Computed values

Q: What does hybrid DFT (HSE06) give for a neutral mercury vacancy (next to 1 Se and 3 Te) in Hg2ZnSeTe2 in P3m1 (24-atom cell, chemical potentials of the pure elements) (remark: doubtful: it includes the strain energy of another functional's geometry)?
A: The formation energy is 1.87 eV.

Q: What does PET-MAD-S 1.6 (machine-learned potential) give for a neutral As interstitial in Sc2AsTe in P63/mmc (32-atom cell, from the pure elements)?
A: The formation energy is 3.32 eV.

Task: estimate the DFT (PBEsol) result for a neutral antimony-on-thallium antisite (site 1 of 2) in TlSbSe2 in P1 (32-atom cell, chemical potentials of the pure elements).
Answer: formation energy 1.34 eV

Task: estimate the r²SCAN+D3(BJ) result for a neutral sulfur vacancy (site 4 of 8) in TaWMo2S8 in Pm (24-atom cell, chemical potentials of the pure elements).
Answer: formation energy 3.72 eV

Task: estimate the r²SCAN+D3(BJ)-ATM result for a neutral aluminum vacancy (site 2 of 3) in ScAlN2 in P4mm (48-atom cell, chemical potentials of the pure elements).
Answer: formation energy 8.17 eV

Q: What does hybrid DFT (HSE06) give for a neutral copper vacancy in Y3CuO in Cmcm (30-atom cell, chemical potentials of the pure elements) (remark: doubtful: it includes the strain energy of another functional's geometry)?
A: The formation energy is 1.19 eV.

Q: What does DFT (r2SCAN) give for a neutral carbon vacancy (site 3 of 3) in GaSi3C3N in Pm (32-atom cell, chemical potentials of the pure elements)?
A: The formation energy is 5.32 eV.

Task: estimate the hybrid DFT (HSE06) result for a neutral fluorine vacancy in BiSF in P63mc (24-atom cell, chemical potentials of the pure elements) (remark: doubtful: it includes the strain energy of another functional's geometry).
Answer: formation energy 4.22 eV

Task: estimate the DFT (PBEsol) result for a neutral germanium vacancy in CaCuPtGe2 in I-4m2 (25-atom cell, chemical potentials of the pure elements).
Answer: formation energy 1.46 eV

Task: estimate the LAK result for neutral interstitial arsenic in FeZrAs2 in P4/nmm (32-atom cell, chemical potentials of the pure elements) (remark: doubtful: it includes the strain energy of another functional's geometry).
Answer: formation energy 5.71 eV

Task: estimate the r²SCAN+SOC result for a neutral Ba vacancy (site 1 of 2) in Ba6PtAu2Zn in R3 (30-atom cell, from the pure elements) (remark: doubtful: it includes the strain energy of another functional's geometry).
Answer: formation energy 1.46 eV

Task: estimate the r²SCAN+rVV10 result for a neutral sulfur vacancy (site 4 of 4) in ZrSnPt2S8 in P-3m1 (36-atom cell, chemical potentials of the pure elements) (remark: doubtful: it includes the strain energy of another functional's geometry).
Answer: formation energy 2.28 eV

Q: What does r²SCAN+rVV10 give for a neutral Hf vacancy (8-fold site) in Hf2NiSi2 in C2/m (30-atom cell, from the pure elements) (remark: doubtful: it includes the strain energy of another functional's geometry)?
A: The formation energy is 4.15 eV.

Task: estimate the DFT-LDA result for a neutral tellurium-on-yttrium antisite (next to 3 Se and 3 Te) in Y8PTe4Se3 in R-3m (32-atom cell, chemical potentials of the pure elements) (remark: doubtful).
Answer: formation energy 3.14 eV

Task: estimate the PET-OMat-S (machine-learned potential) result for a neutral selenium vacancy (next to 1 Cu and 3 Mn) in CuMn4GaSe8 in I-4m2 (28-atom cell, chemical potentials of the pure elements).
Answer: formation energy 1.58 eV

Task: estimate the r²SCAN+SOC result for a neutral niobium-on-tantalum antisite in TaNbIn in I4mm (27-atom cell, chemical potentials of the pure elements) (remark: doubtful: it includes the strain energy of another functional's geometry).
Answer: formation energy -0.19 eV

Task: estimate the DFT (PBEsol) result for a neutral platinum-on-rhodium antisite (4-fold site) in Ca2Rh3PtSn4 in P-4m2 (30-atom cell, chemical potentials of the pure elements).
Answer: formation energy -0.09 eV

Q: What does DFT (PBEsol) give for a neutral gallium vacancy (site 2 of 2) in CdGa4O7 in C2/c (24-atom cell, chemical potentials of the pure elements)?
A: The formation energy is 9.90 eV.

Task: estimate the SOGGA result for a neutral Ir vacancy (next to 2 Ir, 8 Nb and 2 Rh) in Nb4Ir3Rh in Pmmm (32-atom cell, from the pure elements) (remark: doubtful: it includes the strain energy of another functional's geometry).
Answer: formation energy 3.74 eV

Task: estimate the MACE-MPA-0 (machine-learned potential) result for neutral interstitial germanium in CoGeTe in Pbca (24-atom cell, chemical potentials of the pure elements).
Answer: formation energy 2.58 eV

Q: What does MS1 give for neutral nitrogen in an interstitial position in Hf2Te3 in R-3 (supercell of 30 atoms, under tellurium-rich conditions) (remark: doubtful: it includes the strain energy of another functional's geometry)?
A: The formation energy is -0.67 eV.

Q: What does r²SCAN+SOC give for a neutral calcium vacancy (16-fold site) in Ca3Pd7Ag2 in C2/m (36-atom cell, chemical potentials of the pure elements) (remark: doubtful: it includes the strain energy of another functional's geometry)?
A: The formation energy is 3.11 eV.

Task: estimate the DFT (PBEsol) result for a neutral zinc vacancy (site 1 of 3) in Sr4Zn3Ge in Pmm2 (32-atom cell, chemical potentials of the pure elements).
Answer: formation energy 0.62 eV

Task: estimate the hybrid DFT (HSE06) result for a neutral nickel-on-gold antisite in Ni7Au2 in P-31m (supercell of 27 atoms, under gold-rich conditions) (remark: doubtful: it includes the strain energy of another functional's geometry).
Answer: formation energy -0.71 eV